AlH3(N(CH3)3) adsorbed on Mo(110) by detailed balance with unit sticking on RPBE//rev-vdW-DF2 (remark: the same calculation in rev-vdW-DF2 missed its lab check on binding energies; some starts fell apart, so it may be short-lived) -> log10(k_des/s⁻¹) at 200 °C -9.5, log10(k_des/s⁻¹) at 300 °C -4.9, log10(k_des/s⁻¹) at 400 °C -1.6
clean (0001) surface of ruthenium, H2O adsorbed on a full inhibitor layer of butanal (bound by butanal → C4H7O* + ½ H2; 3.8 per nm²), surface cell area 1.57 nm², p = 10 Pa by transition-state theory on r2SCAN+rVV10 (remark: this method missed its lab check on layers' densities and losses; includes a rearrangement of the surface) -> common logarithm of the fraction of sites occupied by the intact molecule at equilibrium at 250 °C, disregarding reactions -7.5
GaMe3 adsorbed on bare monoclinic HfO2(-111), coverage 0.76 per nm², intact by RPBE-D3//r2SCAN+rVV10 (remark: not checked against measurements) -> E_slab+ads − E_slab − E_ads,free -1.09 eV
pristine TiN(100), ordered monolayer of the phosphonic acid C4H11O3P (R-PO(OH)2 → RPO3H* + ½ H2, R = butyl), coverage 3.2 molecules nm⁻², 2 per surface cell by rev-vdW-DF2 -> tail gauche bond count 0 per cell, mean number of adsorbate–substrate bonds 2 per molecule, average distance from the adsorbate's O to the surface Ti atoms it is bonded to 2.08 Å
AlHBr2 on the Al-terminated (110) surface of Al3Ta by rev-vdW-DF2 -> minimum Al-Al bond length between adsorbate and surface 2.62 Å, shortest Al-Ta distance (adsorbate Al, surface Ta) 2.69 Å, shortest Br-Al distance (adsorbate Br, surface Al) 2.75 Å, shortest H-Al distance (adsorbate H, surface Al) 1.76 Å, d_Al–Br of the adsorbed species 2.42 Å, d_Al–H of the adsorbed species 1.77 Å
pristine Ge(100) with tilted dimers in a p(2×2) arrangement, SiHCl3 adsorbed, cell footprint 1.28 nm² by transition-state theory on rev-vdW-DF2//r2SCAN+rVV10 (remark: this method missed its lab check on desorption) -> log10 of the molecular desorption rate constant in s⁻¹ at 150 °C 12.4
gaseous MoBr(CO)3⁺, triplet, cation of: bromotricarbonylmolybdenum by ωB97X-D3(BJ) -> Hirshfeld partial charge on molybdenum 0.61 e, Hirshfeld partial charge on bromine -0.01 e, minimum Hirshfeld charge on a single CO ligand 0.10 e, most positive Hirshfeld charge on a single CO ligand 0.19 e, Hirshfeld N_α − N_β for the Mo atom 1.35, Hirshfeld N_α − N_β for the Br atom 0.24
aqueous complex formation ([Co(H2O)6]^2+ + CO3^2- = [Co(CO3)(H2O)4] + 2 H2O), ligand, in any protonation state: carbonate by ωB97M-V/C-PCM//B3LYP-D4 with no outer waters (remark: the same calculation in ωB97M-V/SMD missed its lab check) -> base-10 logarithm of the binding constant K at 25 °C 25.3
amorphous SiO2 surface with an OH density of 4.1 nm⁻², reaction O-H* + Hf(MeCp)2Me(OMe) → O-Hf(MeCp)2Me* + MeOH (Hf(MeCp)2Me(OMe) = methoxo(methyl)bis(methylcyclopentadienyl)hafnium) at a full inhibitor layer of (dimethylamino)trimethylsilane (bound by SiMe3(NMe2) + H* → SiC3H9* + C2H7N; 2.8 per nm²), cell footprint 1.45 nm² by r2SCAN+rVV10 (remark: not checked against measurements; one patch of a glass that a learned potential made; the slab has a lower form) -> net reaction energy with reactants and products at infinite separation 1.62 eV
sapphire (aluminum(III) oxide), O_{i} defect, charge +1, spin 1/2, about C1 symmetry, nucleus: O with 4 Al at 1.85 to 2.06 Å, 2.2 Å from the atom with the most spin by hybrid DFT (HSE06) -> isotropic ¹⁷O HFCC -29.0 MHz, ¹⁷O anisotropic hfi parameter (A∥ − a)/2 -24.1 MHz, nuclear quadrupole coupling constant of ¹⁷O 1.29 MHz, η_EFG 0.65, integrated spin magnetization in the atom's Voronoi volume 0.137 electrons, s-projected spin magnetization within the atom's PAW sphere 0.005 electrons
amorphous InGaZnO4, O atom (bonded to 2 In and 1 Ga; 3.40 Å from the defect) at an O vacancy holding one H (charge +1; as H on metal; the missing O was bonded to 1 In and 2 Ga; nearest metals Ga at 1.9 Å, Ga at 2.1 Å, In at 2.3 Å, Zn at 2.8 Å and Zn at 3.1 Å) by HSE06 on r2SCAN geometries (remark: such values missed their lab check; a learned potential made the glass; includes a lasting rearrangement of the glass) -> electric quadrupole coupling constant C_Q of the O-17 nucleus 4.64 MHz
HfF4(100), reaction HfI3* + F* → Hf vacancy + HfFI3(g) at a top Hf atom (originally bonded to 6 F), 1.52 nm² cell by rev-vdW-DF2//r2SCAN+rVV10 (remark: not checked against measurements) -> desorption energy (E_des) of the etch product 1.77 eV